First-principles data

[r2SCAN+rVV10] monoclinic Cl4 F2 Sn1 Tl2 (space group C2/m), under biaxial strain of +2% in the (001) plane: m_e* = 0.82 m₀
[PBEsol] tetragonal Co1 Fe5 Ni3 Pt1 (space group P4mm), under biaxial strain of -0.8% in the (001) plane: volume = 11.3 Å³/atom
[r2SCAN] Ni2Au3CuSn6 (space group P-31c), at 4 GPa: cell length a = 7.103 Å, unit-cell edge length c = 10.54 Å, ρ_calc = 10.71 g/cc, mean nearest-neighbour (NN) spacing = 2.601 Å, d_min(Sn–first shell) = 2.597 Å, longest Sn bond length in the first coordination shell = 2.828 Å
[HSE06] orthorhombic P4 Pd1 Sn3 (space group Fmm2): theoretical bandgap = 0.00 eV
[EAM (force field)] tetragonal Cu3 Pt5 (space group P4/mmm): compression modulus = 215 GPa
[r2SCAN] rhombohedral Ba2 Bi1 La1 O6 (space group R-3) (remark: without LO-TO splitting): highest phonon wavenumber at q = 0 (without LO–TO splitting) = 647 cm⁻¹
[HSE06] Hg4GeSTe4 (space group I4mm): theoretical bandgap = 0.00 eV
[rigid-ion Morse (force field)] hexagonal O9 Si4 Sr1 (space group P-6c2): compression modulus = 120 GPa
[PBEsol+DMFT] Ti3Ru (space group Fm-3m), at 2.5 GPa: largest persistent d-electron local moment in the paramagnet = 0.680 μ_B, highest instantaneous on-site magnetic moment of the d electrons = 1.772 μ_B, quasiparticle mass enhancement factor m*/m_b = 1.390
[HSE12] tetragonal Bi1 Pd6 Te2 (space group I4mm): volume = 19.5 Å³/atom
[PBEsol] D019 Fe3Ga (space group P63/mmc), +1.5% biaxial strain in the (0001) plane: net magnetic moment μ = 1.61 μB/atom
[r2SCAN] YSn3 (space group P4/mmm): volume = 25.9 Å³/atom
[LDA] Co2AlSi (space group Fm-3m), spins ferromagnetic: electronic density of states near the Fermi level (within about 0.4 eV) = 0.602 states/eV per atom, spin polarization ratio near the Fermi energy = 2.97 %, largest on-site spin moment = 0.441 μ_B
[r2SCAN] trigonal Re2 S1 Ta2 Te7 (space group P3m1) (remark: doubtful: it includes the strain energy of another functional's geometry): formation energy from the elements = -0.21 eV atom⁻¹
[DD-RSH-CAM] C4H8I4Sn (space group P-421c), at 3 GPa: theoretical smallest direct gap = 5.096 eV
[QSGW] cubic Ag2 Hf1 O6 Se1 (space group Fm-3m): theoretical bandgap = 3.98 eV
[BLYP] orthorhombic In1 Mn2 O7 Y1 (space group Imma): net magnetic moment μ = 0.55 μB/atom
[MACE-MPA-0 (machine-learned potential)] rhombohedral Al1 O6 Y3 (space group R3): compression modulus = 151 GPa
[SevenNet-0 (machine-learned potential)] tetragonal Ir1 Ni1 (space group I4₁/amd): elastic stiffness coefficient c44 = 91.62 GPa, Poisson's ratio (Hill) = 0.412, polycrystalline longitudinal sound velocity = 4.612 km/s, polycrystalline transverse sound velocity = 1.782 km/s, Debye characteristic temperature from elastic data = 257.9 K
[LDA] Ca2Cu5Al2 (space group P4/mmm): softest optical mode frequency at q = 0 (negative if unstable) = -67.44 cm⁻¹
[PET-OMat-S (machine-learned potential)] In2Sn (space group Fm-3m): volume = 32.1 Å³/atom
[r2SCAN] monoclinic As1 Li1 O1 Se1 (space group Cm): volume = 18.9 Å³/atom
[rVV10] monoclinic C₅H₁₀N₂O₆ (space group P2₁), at 4 GPa: theoretical smallest direct gap = 4.574 eV
[r2SCAN] Zr2Nb2Ta4SiGe3 (space group I4mm), +1.6% uniaxial strain along [001]: electronic density of states near the Fermi level (within about 0.4 eV) = 0.391 states/eV per atom, E_strain = 4.352 meV per atom, σ_uniaxial (tensile > 0) = 4.963 GPa